Q: What does AM05 give for MnPd6In (P4/mmm)?
A: The DOS within ~0.4 eV of EF is 0.866 states/eV per atom, the spin polarization near EF is 5.30 % and the largest on-site spin moment is 3.777 μB.

Q: What does DFT-PBEsol give for Ni_Zn (next to 4 Au and 4 Zn) in ZrAuZn2 (F-43m) (site fraction 1/16)?
A: The DOS within ~0.4 eV of EF is 0.293 states/eV per atom.

Task: estimate the DFT-HSE06 result for P_S in Sc3Te2S2 (P-1) (site fraction 1/10).
Answer: DOS within ~0.4 eV of EF 0.223 states/eV per atom

Task: estimate the DFT-PBEsol result for Zr5BSn3 (P63/mcm).
Answer: DOS within ~0.4 eV of EF 0.614 states/eV per atom

Task: estimate the DFT-HSE06 result for neutral V_Cu (8-fold site) in Sr5Cu3 (Fmmm) (32-site supercell).
Answer: DOS within ~0.4 eV of EF 0.608 states/eV per atom

Task: estimate the DFT-r2SCAN result for Zr_Ba in BaTa4O6 (P4/mmm) (site fraction 1/4) (remark: doubtful: a missing or small moment may come from starting with too little spin, or none).
Answer: DOS within ~0.4 eV of EF 0.253 states/eV per atom

Task: estimate the optB86b-vdW result for HfFeP (Pnma).
Answer: DOS within ~0.4 eV of EF 0.680 states/eV per atom

Task: estimate the DFT-HSE06 result for P_O in PtCoO2 delafossite (site fraction 1/14).
Answer: DOS within ~0.4 eV of EF 0.106 states/eV per atom

Task: estimate the DFT-r2SCAN result for Sb_Pb in Y3PbC (Pm-3m) (site fraction 1/8).
Answer: DOS within ~0.4 eV of EF 0.440 states/eV per atom

Task: estimate the r²SCAN+SOC result for Os substituting for Ru in RuSn2 (I4/mcm) (1 in 8).
Answer: DOS within ~0.4 eV of EF 0.622 states/eV per atom

Q: What does optB86b-vdW give for Ti4GeSi (P4/mcc)?
A: The DOS within ~0.4 eV of EF is 0.677 states/eV per atom.

Task: estimate the DFT-r2SCAN result for TmNi4In (F-43m).
Answer: DOS within ~0.4 eV of EF 1.334 states/eV per atom, spin polarization near EF -53.95 % and largest on-site spin moment 1.671 μB

Task: estimate the GAM result for HfTi3C2N2 (R-3m).
Answer: DOS within ~0.4 eV of EF 0.342 states/eV per atom

Task: estimate the DFT-PBEsol result for neutral V_Cu (next to 6 Al and 6 Cu) in Ag2Cu2Al3 (R3m) (28-site supercell).
Answer: DOS within ~0.4 eV of EF 0.293 states/eV per atom

Task: estimate the DFT-PBEsol result for neutral V_Ni (site 3 of 5) in CrNi14Ga (P4/mmm) (32-site supercell).
Answer: DOS within ~0.4 eV of EF 1.477 states/eV per atom, spin polarization near EF -24.74 %, cell spin magnetic moment 11.37 μB and largest on-site spin moment 0.996 μB

Task: estimate the DFT (LDA) result for neutral V_Co in cattierite (cobalt disulphide) (24-site supercell).
Answer: DOS within ~0.4 eV of EF 0.497 states/eV per atom, spin polarization near EF 35.92 %, cell spin magnetic moment 4.847 μB and largest on-site spin moment 0.656 μB

Task: estimate the DFT-r2SCAN result for neutral Pt_Cu in Nb5Pt4Cu (P4/mmm) (40-site supercell).
Answer: DOS within ~0.4 eV of EF 0.663 states/eV per atom

Q: What does DFT-PBEsol give for neutral V_Al (next to 8 Al and 4 Ta) in TiTaAl4 (I-4m2) (24-site supercell)?
A: The DOS within ~0.4 eV of EF is 0.488 states/eV per atom.

Q: What does DFT (LDA) give for neutral V_Al (14-fold site) in CoNi2Cu3Al6 (Cmmm) (24-site supercell)?
A: The DOS within ~0.4 eV of EF is 0.403 states/eV per atom, the cell spin magnetic moment is 0.002 μB and the largest on-site spin moment is 0.001 μB.

Task: estimate the r²SCAN+rVV10 result for SrMnSi (P4/nmm).
Answer: DOS within ~0.4 eV of EF 0.613 states/eV per atom, spin polarization near EF -19.81 % and largest on-site spin moment 2.699 μB

Q: What does BEEF-vdW give for Al_Ga in CaRh2GaSi (I4mm) (site fraction 1/5)?
A: The DOS within ~0.4 eV of EF is 0.416 states/eV per atom.

Task: estimate the DFT-PBEsol result for Zn_Ga in Ta2GaC (R3m) (14.3% Zn doping).
Answer: DOS within ~0.4 eV of EF 0.318 states/eV per atom

Task: estimate the DFT-HSE06 result for LaW8C9 (R3m) (far pair).
Answer: DOS within ~0.4 eV of EF 0.279 states/eV per atom

Q: What does DFT-r2SCAN give for PdCuSn (I4/mmm)?
A: The DOS within ~0.4 eV of EF is 0.353 states/eV per atom.